Calculated properties

Crystal  System  Functional  Remark  Result
180° domain wall on the (010) plane of Pca2_1 Hf₀.₅Zr₀.₅O₂  with the tetragonal pattern kept and the polar layers shifted by half a cell, cations ordered in planes that alternate along c, at -2% biaxial strain across the polar axis  DFT-r2SCAN  not checked against measurements  domain wall energy per unit area 366.4 mJ/m²; barrier for the whole wall to move one step, with oxygen staying in its cation tetrahedron 85.9 mJ/m²; polarization jump across the domain wall, O kept within its cation tetrahedron 117.6 μC/cm²
the 180° domain wall on (100) in polar orthorhombic (Pca21) HfO2  with the tetragonal pattern reversed and the polar layers in register, at -2% biaxial strain across the polar axis  DFT-r2SCAN  not checked against measurements  domain wall energy per unit area 197.8 mJ/m²; Eb for moving the whole wall by one step via oxygen crossing the cation plane 42.0 mJ/m²; change in P across the wall, with O moving through the cation plane 135.4 μC/cm²